Calculated properties

Compound & Space group & Case & Method & Remark & Result \\
\hline
Cr$_6$PdPtN$_2$ & Fm-3m & shear strain of +6.75% between the [001] and [110] directions & GGA-PBEsol & doubtful & softest optical mode frequency at q = 0 (negative if unstable) 66.49 cm^-1 \\
LiFeF$_6$ & P312 & at the lattice parameters of LiRuF$_6$ & MACE-MPA-0 (machine-learned potential) & - & softest optical mode frequency at q = 0 (negative if unstable) 73.89 cm^-1 \\
Ba$_2$TiCuN & P4/mmm & - & MACE-MPA-0 (machine-learned potential) & - & softest optical mode frequency at q = 0 (negative if unstable) -35.77 cm^-1 \\
NiCu$_3$In$_2$ & P-3m1 & +2.4% equibiaxial strain in (10-10), other strain components zero & r²SCAN & - & softest optical mode frequency at q = 0 (negative if unstable) 60.24 cm^-1 \\
LaYHgZn & F-43m & - & PET-OMat-S (machine-learned potential) & - & softest optical mode frequency at q = 0 (negative if unstable) 62.37 cm^-1 \\
Li$_6$S$_2$Se & I4/mmm & - & LDA & - & softest optical mode frequency at q = 0 (negative if unstable) 117.2 cm^-1 \\
CaY$_2$SnO$_6$ & R3 & - & MACE-MPA-0 (machine-learned potential) & - & softest optical mode frequency at q = 0 (negative if unstable) 139.6 cm^-1 \\
RbLaO$_2$ & P6$_3$/mmc & at the lattice parameters of KLaO$_2$ & r²SCAN & - & softest optical mode frequency at q = 0 (negative if unstable) 45.06 cm^-1; ⟨ε$_∞$⟩ 3.624; zero-frequency electronic refractive index (directional average) 1.904; birefringence (n$_e$ − n$_o$) -0.151 \\
Y$_4$O & Pm-3m & - & vdW-DF3-opt2 & - & softest optical mode frequency at q = 0 (negative if unstable) 142.2 cm^-1 \\
MgCdSc8Zr2 & I4/mmm & +1.6% biaxial strain in the (110) plane, other dimensions held & PET-OMat-S (machine-learned potential) & - & softest optical mode frequency at q = 0 (negative if unstable) 63.32 cm^-1 \\
RuB & P-6m2 & - & rev-vdW-DF2 & - & softest optical mode frequency at q = 0 (negative if unstable) 534.7 cm^-1 \\
trigonal HfZrTiS6 & P3m1 & - & r2SCAN+D3(BJ) & - & softest optical mode frequency at q = 0 (negative if unstable) 23.08 cm^-1 \\
Zn$_7$S$_4$Te$_3$ & R3m & - & r²SCAN & - & softest optical mode frequency at q = 0 (negative if unstable) 28.25 cm^-1; isotropic average of the lattice thermal conductivity tensor at 300 K 7.870 W m-1 K-1; κ$_L$ perpendicular to c at 300 K 8.761 W m-1 K-1; lattice thermal conductivity κ$_L$ along c at 300 K 6.087 W m-1 K-1; mean κ$_{lat}$ of the monoisotopic crystal at T = 300 K 8.113 W m-1 K-1 \\
beta-TeO$_3$ & - & - & r²SCAN & - & softest optical mode frequency at q = 0 (negative if unstable) 226.9 cm^-1; ⟨ε$_∞$⟩ 4.544; zero-frequency electronic refractive index (directional average) 2.132 \\
PbRu$_2$O$_6$ & P-31m & at the lattice parameters of PbMn$_2$O$_6$ & r²SCAN & - & softest optical mode frequency at q = 0 (negative if unstable) -202.0 cm^-1 \\
AlB2-type CrB$_2$ & - & +0.75% equibiaxial strain in (11-20) & HSE06 & - & softest optical mode frequency at q = 0 (negative if unstable) 414.4 cm^-1 \\
Cd$_5$STe$_4$ & I-4 & - & Stillinger-Weber (force field) & - & softest optical mode frequency at q = 0 (negative if unstable) 73.66 cm^-1 \\
In3Al3P2As4 & P3m1 & - & r²SCAN & - & softest optical mode frequency at q = 0 (negative if unstable) 33.86 cm^-1 \\
CsCl$_3$ & R-3m & - & GGA-PBEsol & - & softest optical mode frequency at q = 0 (negative if unstable) 40.02 cm^-1; ⟨ε$_∞$⟩ 2.417; zero-frequency electronic refractive index (directional average) 1.555; birefringence (n$_e$ − n$_o$) 0.451 \\
Al$_3$Ga$_2$PAs$_4$ & Imm2 & external pressure of 2 GPa & PET-OMAD-S (machine-learned potential) & - & softest optical mode frequency at q = 0 (negative if unstable) 60.90 cm^-1 \\
Sn$_3$MgO$_4$ & Amm2 & shear strain of +1.5% between the [010] and [100] directions & r2SCAN+rVV10 & - & softest optical mode frequency at q = 0 (negative if unstable) 84.70 cm^-1 \\
Sc$_2$HgIn & Fm-3m & - & GGA-PBEsol & - & softest optical mode frequency at q = 0 (negative if unstable) 90.78 cm^-1 \\
LuZr$_3$ & P-6m2 & - & GGA-PBEsol & - & softest optical mode frequency at q = 0 (negative if unstable) 55.73 cm^-1; e-ph resistivity at 300 K (I ∥ ab) 60.36 uOhm cm; phonon-limited resistivity along the c axis at 300 K 100.1 uOhm cm; total EPC strength λ 0.529; electronic MFP λ$_e$ (T = 300 K) 3.252 nm \\
BaSb$_2$Al$_2$O$_7$ & R32 & uniaxially strained by -1.2% along [11-20] & r²SCAN & - & softest optical mode frequency at q = 0 (negative if unstable) 50.26 cm^-1; ⟨ε$_∞$⟩ 3.264; zero-frequency electronic refractive index (directional average) 1.807 \\